Calculated properties

Within r²SCAN, Li3InAl2Te6 (space group I-4) is found to have a ΔE_f of -0.83 eV atom⁻¹.
La2Au (space group Pnnm) (at the lattice parameters of La2Ir) was studied in HSE, where its mean density of states in a window of roughly ±0.4 eV centred on E_F equals 1.138 states/eV per atom.
L12 Au3Ni (space group Pm-3m) was studied in optB86b-vdW (remark: doubtful), where its mean density of states in a window of roughly ±0.2 eV centred on E_F equals 0.747 states/eV per atom and its Fermi-surface average of v_F equals 4.372 10⁵ m/s.
Within LDA, KBC (space group P6_3/mmc) (remark: doubtful: it includes the strain energy of another functional's geometry) is found to have a ΔE_f of 0.13 eV atom⁻¹.
Within r²SCAN, HfGeSi2O8 (space group Immm) is found to have an atomic volume of 9.4 A^3/atom.
Within TM, NbWMoMn (space group Imm2) is found to have a mean density of states in a window of roughly ±0.4 eV centred on E_F of 0.504 states/eV per atom.
CaRh3SiGe (space group P-6m2) was studied in GGA-PBEsol, where its elastic constant C33 equals 332.2 GPa, its elastic constant C44 equals 91.98 GPa, its isotropically averaged Drude plasma energy equals 5.098 eV, its ω_p (basal plane) equals 2.975 eV, its intraband plasma energy for polarisation parallel to the c axis equals 7.763 eV and its direction-averaged resistivity scaling figure of merit (ρ_0λ) equals 13.82 10⁻¹⁶ Ω m².
Within HSE, Hf3MoRu2 (space group P4/mmm) is found to have a ΔE_f of -0.63 eV atom⁻¹.
ordered Cd0.5Hg0.25Zn0.25S (space group R3m) was studied in HSE, where its computed band gap equals 1.62 eV.
NbAlN2 (space group I4_1/amd) was studied in r²SCAN, where its lattice parameter along the a axis equals 4.304 Å, its cell parameter along the c axis equals 8.379 Å, its volumetric mass density equals 6.329 g/cc and its avg. NN distance r_NN equals 1.985 Å.
Ca2H2BrI (space group P4mm) was studied in GGA-PBEsol, where its ΔE_f equals -1.36 eV atom⁻¹.
Within rVV10, Mo4Se3 (space group R-3m) (at the lattice parameters of Bi4Se3) (remark: without LO-TO splitting) is found to have a highest-frequency Γ mode without LO–TO splitting of 162 1/cm.
CaHgI2 (space group R-3m) (ε_biax = +3% in the (11-20) plane) was studied in GGA-PBEsol, where its lowest zone-center optical phonon frequency (negative if imaginary) equals 12.86 1/cm, its mean high-frequency relative permittivity equals 3.931 and its mean long-wavelength refractive index equals 1.983.
CsRb2MgBr5 (space group Immm) was studied in r²SCAN (remark: doubtful), where its hole effective mass (harmonic mean over directions) equals 2.233 m0.
Within GGA-PBEsol, Mo2IrNi (space group Cmmm) is found to have a ν_H of 0.292, a v_L (polycrystal) of 6.070 km/s, a v_t (polycrystal) of 3.288 km/s and an elastic Debye temperature θ_D of 455.8 K.
ordered Sn0.5Ge0.5Se0.5Te0.5 (space group Pmc2_1) was studied in r²SCAN+rVV10, where its atomic volume equals 27.9 A^3/atom.